Computed values

## diamond cubic Si, boron–aluminum defect pair (BSi–AlSi), spin-1/2 defect with charge -1 in a roughly C_3v configuration
DFT-HSE06 results
remark: probably depends on the cell's size
integrated spin density summed over all Al sites: 0.10 electrons
integrated spin density summed over all B sites: 0.25 electrons
integrated spin density summed over all Si sites: 0.64 electrons

## alpha-Al₂O₃, vacancy–carbon defect pair (VO–CAl), defect charge 0, electron spin 1/2, point symmetry ~C1
DFT-HSE06 results
remark: this charge is never the stable one
integrated spin density summed over all Al sites: 0.06 electrons
integrated spin density summed over all C sites: 0.76 electrons
integrated spin density summed over all O sites: 0.18 electrons

## 2H-AlN, vacant aluminum site (VAl), defect charge -1, total spin 1, approximate point group Cs
r2SCAN on HSE06 geometries results
integrated spin density summed over all Al sites: 0.00 electrons
integrated spin density summed over all N sites: 2.00 electrons

## beta-Si₃N₄, oxygen–aluminum defect pair (Oᵢ–Al_{Si}), defect charge 0, electron spin 1/2, point symmetry ~C1
DFT-HSE06 results
integrated spin density summed over all Al sites: 0.00 electrons
integrated spin density summed over all N sites: 0.52 electrons
integrated spin density summed over all O sites: 0.47 electrons
integrated spin density summed over all Si sites: 0.02 electrons

## low quartz (SiO₂), arsenic–aluminum defect pair (AsSi–AlSi), defect charge -1, electron spin 1/2, point symmetry ~C1
r2SCAN on HSE06 geometries results
remark: this charge is never the stable one
integrated spin density summed over all Al sites: 0.00 electrons
integrated spin density summed over all As sites: 0.40 electrons
integrated spin density summed over all O sites: 0.59 electrons
integrated spin density summed over all Si sites: 0.01 electrons

## baddeleyite-type HfO₂, vacancy–aluminum defect pair (VO–AlHf), 0 charge state, spin-1/2, at the O site with 3 Hf neighbors at an average distance of 2.08 Å, near-C1 symmetry
DFT-HSE06 results
integrated spin density summed over all Al sites: 0.07 electrons
integrated spin density summed over all Hf sites: 0.58 electrons
integrated spin density summed over all O sites: 0.35 electrons

## wurtzite GaN, nitrogen–aluminum defect pair (Nᵢ–Al_{Ga}), defect charge +2, electron spin 1/2, point symmetry ~C1
DD-PBE0 on HSE06 geometries results
integrated spin density summed over all Al sites: 0.01 electrons
integrated spin density summed over all Ga sites: 0.07 electrons
integrated spin density summed over all N sites: 0.91 electrons

## sinoite (Si₂N₂O), vacancy–aluminum defect pair (VN–AlSi), defect charge -1, electron spin 1/2, point symmetry ~C1
PBEsol on HSE06 geometries results
integrated spin density summed over all Al sites: 0.10 electrons
integrated spin density summed over all N sites: 0.19 electrons
integrated spin density summed over all O sites: 0.08 electrons
integrated spin density summed over all Si sites: 0.63 electrons